DFT results

With DFT-PBEsol, we obtain for BeSb2 (space group P21/c) (at 5 GPa) a calculated bandgap energy of 0.36 eV.
With DFT-PBEsol, we obtain for Hf4BC3 (space group Pm-3m, No. 221) (+1.6% uniaxial strain along [111]) a cell volume per atom of 12.7 Å³ per atom.
Calculations on U2TlSe6 (space group Immm, No. 71) (+3.6% biaxial strain in the (001) plane, other dimensions held) with DFT-HSE06 yield a density of states within about 0.2 eV of the Fermi energy of 0.092 states/eV per atom, a spin polarization around the Fermi energy of 6.49 % and a maximum spin magnetic moment on a single atom of 1.939 μ_B.
With SCAN, we obtain for zirconium germanate (space group C2/m, No. 12) (remark: doubtful: it includes the strain energy of another functional's geometry) an E_form of -2.73 eV per atom.